First-principles data

[DFT-PBEsol] Zr2Mo3Ir (space group R-3m), [11-20]–[1-100] shear strain: +1.5%: lowest zone-center optical phonon frequency (negative if imaginary) = 106.5 1/cm
[DFT-HSE06] Cd4HgS4Te (space group Imm2), +2% (001) biaxial strain, out-of-plane dimension fixed: lowest zone-center optical phonon frequency (negative if imaginary) = 31.28 1/cm
[vdW-DF3-opt2] SrZn2In (space group F-43m), in the unit cell of SrMg2In: lowest zone-center optical phonon frequency (negative if imaginary) = 35.26 1/cm
[HISS] YScIn2N4 (space group P4mm): lowest zone-center optical phonon frequency (negative if imaginary) = 112.4 1/cm
[DFT-r2SCAN] Sr2CaPd3Si6 (space group C2/m) (remark: doubtful: it relaxed to a cell whose proportions differ from the given one's by over 8%): lowest zone-center optical phonon frequency (negative if imaginary) = 74.68 1/cm
[DFT-PBEsol] YBiO3 (space group R-3), under 2 GPa: lowest zone-center optical phonon frequency (negative if imaginary) = 107.2 1/cm, orientationally averaged electronic relative permittivity εr,∞ = 5.541, n∞ (orientational average) = 2.354, Δn (ne − no) = -0.073
[r²SCAN+D3(BJ)] ZrSeS (space group P2/m): lowest zone-center optical phonon frequency (negative if imaginary) = 68.23 1/cm
[DFT-PBEsol] hcp Ru (space group P63/mmc), +2% uniaxial strain along [1-100] (remark: doubtful: the k-mesh, or the interpolation on it, may be too coarse): lowest zone-center optical phonon frequency (negative if imaginary) = 196.9 1/cm
[r²SCAN+D3(BJ)-ATM] InAlWO6 (space group P-31c), (0001) biaxial strain, ε = +1%: lowest zone-center optical phonon frequency (negative if imaginary) = 105.4 1/cm, orientationally averaged electronic relative permittivity εr,∞ = 4.635, n∞ (orientational average) = 2.153, Δn (ne − no) = -0.124
[DFT-HSE06] Sc3In2Al2N7 (space group R-3m), (0001) biaxial strain, ε = +2%: lowest zone-center optical phonon frequency (negative if imaginary) = 74.45 1/cm
[DFT-HSE06] TlSbF4 (space group C2), +2% biaxial strain in the (001) plane, other dimensions held: lowest zone-center optical phonon frequency (negative if imaginary) = 35.33 1/cm
[DFT-HSE06] RbIF (space group I4/mmm): lowest zone-center optical phonon frequency (negative if imaginary) = 41.15 1/cm